ordered Sc2Se0.5S2.5 (C2/m) was studied in r²SCAN, where its electronic dielectric permittivity εel (r2SCAN meta-GGA) equals 7.32.

Experiment gives Pd (Fm-3m) a density of 12 g/cm³ (at STP) and a cohesive energy of 90 kcal/mol, or 3.9 eV per atom (298 K). Within r²SCAN, palladium (Pd) (Fm-3m) is found to have a density of 11.80 g/cm³, a decomposition energy (negative if stable) of 0 meV/atom, an atomisation energy per atom of 4.10 eV/atom and a Fermi-level density of states of 1.38 per eV per atom.

Within r2SCAN+U, FeCrO3 (R-3) is found to have an E_f of -2.0 eV/atom.

YMoN3 (C2/c) was studied in r²SCAN, where its density equals 5.06 g/cm³, its decomposition energy (negative if stable) equals -63 meV/atom and its atomisation energy per atom equals 5.93 eV/atom.

Cs2In4O7 (P-31m) was studied in HSE, where its theoretical direct band gap equals 3.12 eV and its theoretical Eg^SOC equals 3.02 eV.

A (001)-oriented surface of ScSF (Pmmn) was studied in r2SCAN+rVV10, where its semi-local DFT electron affinity (EA) equals 3.95 eV and its IE (semilocal DFT) equals 5.86 eV.

Within HSE, La7YSc8O24 (Cm) is found to have a theoretical bandgap energy of 5.9 eV.

Within r²SCAN, ordered Ag2MgGa0.875Al0.125F7 (C2/m) is found to have a theoretical bandgap energy of 2.2 eV.

Within r²SCAN, Au(SO2)(AsF6) (P21/c) is found to have a density of 4.13 g/cm³, a decomposition energy (negative if stable) of 117 meV/atom and an atomisation energy per atom of 3.48 eV/atom.

BaSrZnWO6 (I-4) was studied in r²SCAN, where its magnetization M equals 0.0 μB per atom.

Sc3SiN2 (P63/mmc) was studied in r2SCAN+rVV10, where its incompressibility equals 156 GPa.

Within r²SCAN, BaCu2Sb2 (I4/mmm) is found to have an E_f of -0.5 eV/atom.

Within r²SCAN, Zr3Ta2Ga3 (P63/mcm) is found to have a magnetization M of 0.0 μB per atom.

Cu2MgSiSe2S2 (C2) was studied in r2SCAN+rVV10, where its density equals 4.18 g/cm³, its decomposition energy (negative if stable) equals 27 meV/atom and its atomisation energy per atom equals 4.03 eV/atom.

TbZnGe (P63/mmc) was studied in r²SCAN, where its density equals 8.15 g/cm³, its decomposition energy (negative if stable) equals -73 meV/atom and its Fermi-level density of states equals 0.18 per eV per atom.

Fe3(PO4)2(OH)3 (Pbcn) was studied in r2SCAN+U, where its E_f equals -1.9 eV/atom.

Interstitial Al in Sr2La2O5 (Cmce) was studied in the study of a defect (r2SCAN, against HSE06's band edges), where its E_f(defect) at EF = (EV + EC)/2 for the most favorable chemical potentials equals 0.33 eV and its interstitial formation energy at mid-gap (elemental reference) equals -0.14 eV.

La2NiRuO6 (P21/c) was studied in r²SCAN, where its elastic shear modulus equals 53 GPa and its elastic modulus equals 143 GPa.

Within r²SCAN, AgAlSnS4 (I-4) is found to have a density of 3.75 g/cm³, a decomposition energy (negative if stable) of 28 meV/atom and an atomisation energy per atom of 3.78 eV/atom.

VFeH (Pmma) was studied in r²SCAN, where its magnetization M equals 0.0 μB per atom.

Al36(CN)N35 (Cm) was studied in r²SCAN, where its E_f equals -1.5 eV/atom.

Within RPBE, the (0001) surface of Ge3Te4 (R-3m) is found to have a RPBE Ead(CO) of -0.01 eV, a RPBE Ead(COOH) of 0.70 eV and a difference in adsorption energies ΔΔE_ads(CO − COOH) at the RPBE level of -0.71 eV.

Within r2SCANh, ordered Mg0.25Zn0.75O (Cm) is found to have an E_f of -2.0 eV/atom.

CaNi2Si3 (C2/m) was studied in r²SCAN, where its E_f equals -0.5 eV/atom.

Within r²SCAN, a (110)-oriented surface of zinc-blende cadmium telluride (F-43m) (remark: on (110), C next to Cd, H to Te) is found to have a final-state energy for CH4 dissociation onto adjacent sites (r2SCAN) of 1.90 eV.

Within r2SCAN+rVV10, a (11-1)-oriented surface of Tl2MnCl4 (P21/m) is found to have a specific surface energy of 0.2 J/m^2.

Within r2SCAN+rVV10, Ge7MoTe16 (I-4) is found to have an incompressibility of 19 GPa.

ordered Cd0.2Zn0.8S (P63mc) was studied in r²SCAN, where its hydrogenic donor ionization energy ED equals 39.4 meV, its donor Bohr radius equals 21.1 Å and its static dielectric constant for point-charge screening equals 8.6.

Within the study of adsorption in BEEF-vdW (on RPBE's structures), the (0001) surface of Nd2Au2Zn15 (R-3m) is found to have a Bayesian error estimate for the OH adsorption energy (BEEF-vdW) of 0.27 eV, a σ_BEEF-vdW(ΔE_ads(Cl)) of 0.19 eV and a standard deviation of E_ads(Cl) − E_ads(OH) over the BEEF-vdW ensemble of 0.13 eV.

Within r2SCAN+rVV10, SrZnOSe (P63mc) is found to have an incompressibility of 66 GPa.

Within a hydrogen-like model (on r2SCAN+rVV10's band mass), a substitutional Mg impurity at the Lu site in TlLuTe2 (R-3m) (remark: a hydrogen-like estimate) is found to have an ionization energy of the deepest defect level, measured from the nearer band edge of 0.01 eV and a defect acceptor level above the valence band edge of 0.01 eV.

Within r²SCAN, La3AuSi3 (Imm2) is found to have an E_f of -0.8 eV/atom.